First-principles data

formula	system	theory	remark	r(Ru-Cl) at the TS, bond formed [angstrom]	r(Ru-Cl) at the TS, bond broken [angstrom]	lower limit of the imaginary vibrational frequency at the transition state [cm⁻¹]
Ru(10-10) with 1.1 Cl per nm² on its terrace	etch step *RuCl + *Cl → RuCl2(g) (the Ru is an adatom, and takes Cl from the terrace), 0.92 nm² cell	r2SCAN+rVV10	r2SCAN+rVV10's magnetism here may be an artefact; the saddle may be that of another motion	3.36	3.45	72